DFT results

- BaCuSbTe3 (P21/m): WC directionally averaged hole effective mass (harmonic mean) 0.858 m0
- Pb2CdSeTe2 (C2/m): TM directionally averaged hole effective mass (harmonic mean) 0.259 m0
- Y2NiZnO6 (yttrium nickel zinc oxide) (R-3): DFT-PBEsol (remark: doubtful) directionally averaged hole effective mass (harmonic mean) 2.636 m0
- HfMo2O8 (P-3m1): LAK directionally averaged hole effective mass (harmonic mean) 2.561 m0
- Sc4HfTiO10 (scandium hafnium titanium oxide) (Amm2): DFT-PBEsol directionally averaged hole effective mass (harmonic mean) 1.461 m0, mixing energy relative to Sc2TiO5 and Sc2HfO5 in the Cmcm structure 1.859 meV per atom
- NaLa2TlSeS3 (Pm): DFT-PBEsol directionally averaged hole effective mass (harmonic mean) 0.360 m0, Hill shear modulus 21.44 GPa, Young's modulus (Voigt–Reuss–Hill average) 54.86 GPa, maximum phonon frequency at Γ (simulation cell) 241.1 1/cm, mixing energy relative to NaLa2TlSe4 and NaLa2TlS4 in the P2/m structure 3.698 meV per atom, Poisson's ratio (Voigt–Reuss–Hill average) 0.280
- Be4Zn3CdS2Te6 (Fmm2): DFT-PBEsol directionally averaged hole effective mass (harmonic mean) 0.284 m0, mixing energy relative to Be2Cd2STe3 and Be2Zn2STe3 in the Pmm2 structure 5.238 meV per atom
- Zn2InPN4 (Pmn21): DFT-r2SCAN (remark: doubtful) directionally averaged hole effective mass (harmonic mean) 0.981 m0
- WMo2S6 (tungsten molybdenum sulfide) (Cm): r²SCAN+D3(BJ) directionally averaged hole effective mass (harmonic mean) 0.788 m0
- Sn2ZrF8 (C2/m): DFT-HSE06 directionally averaged hole effective mass (harmonic mean) 1.145 m0
- CdAlInO4 (cadmium aluminum indium oxide) (Imma): DFT-PBEsol (remark: doubtful) directionally averaged hole effective mass (harmonic mean) 1.435 m0
- Sn4PtS10 (tin platinum sulfide) (C2/m), free-standing 2D crystal, 1-layer slab: r²SCAN+D3(BJ) directionally averaged hole effective mass (harmonic mean) 0.706 m0